Simulation summary

Task: estimate the hybrid DFT (HSE06) result for NbWHSe4 (space group P-6m2, hexagonal).
Answer: calculated min. direct gap 1.77 eV

Q: What does hybrid DFT (HSE06) give for WOBr3 (space group C2/m)?
A: The calculated min. direct gap is 1.34 eV.

Q: What does hybrid DFT (HSE06) give for Rb2RhH5 (space group P4/mmm, tetragonal)?
A: The calculated min. direct gap is 2.14 eV.

Q: What does hybrid DFT (HSE06) give for PdGe2Se4 (space group P2/m)?
A: The calculated min. direct gap is 1.66 eV.

Task: estimate the hybrid DFT (HSE06) result for ScTiNbO6 (space group P4_2nm, tetragonal).
Answer: calculated min. direct gap 3.73 eV

Q: What does hybrid DFT (HSE06) give for Zn3Ga2Si3N8 (space group P-4, tetragonal)?
A: The calculated min. direct gap is 4.30 eV.

Task: estimate the hybrid DFT (HSE06) result for Zn3BeS4 (space group Pm).
Answer: calculated min. direct gap 3.93 eV

Q: What does PBE0 give for RbHTeO3 (space group P1, triclinic)?
A: The calculated min. direct gap is 5.73 eV and the theoretical density is 3.72 g/cm^3.

Q: What does hybrid DFT (HSE06) give for Cs2RhTlH6 (space group Fm-3m, cubic)?
A: The calculated min. direct gap is 2.58 eV, the calculated electronic band gap Eg with SOC included is 2.05 eV, the theoretical density is 5.63 g/cm^3 and the decomposition energy (negative if stable) is 70 meV per atom.

Q: What does r2SCAN+rVV10 give for LiSbS2 (space group C2/m, monoclinic)?
A: The calculated min. direct gap is 1.81 eV.

Q: What does hybrid DFT (HSE06) give for Ca2(CN2)F2 (space group P-1)?
A: The calculated min. direct gap is 5.78 eV, the theoretical density is 2.77 g/cm^3 and the decomposition energy (negative if stable) is 60 meV per atom.

Task: estimate the hybrid DFT (HSE06) result for K2GeCl6 (space group P6_3mc, hexagonal).
Answer: calculated min. direct gap 3.54 eV

Task: estimate the hybrid DFT (HSE06) result for Ge3Br4Cl2 (space group P-1).
Answer: calculated min. direct gap 3.32 eV

Q: What does hybrid DFT (HSE06) give for CsCl-type CsAu (space group Pm-3m, cubic)?
A: The calculated min. direct gap is 2.03 eV and the theoretical density is 6.51 g/cm^3.
In the lab, it shows a density of 7.065 g/cm³ (CsCl type).

Task: estimate the hybrid DFT (HSE06) result for Ba2HgMoO6 (space group Fm-3m).
Answer: calculated min. direct gap 3.56 eV, theoretical density 7.42 g/cm^3 and decomposition energy (negative if stable) 146 meV per atom

Task: estimate the hybrid DFT (HSE06) result for Nb3TeBr7 (space group P3m1).
Answer: calculated min. direct gap 1.50 eV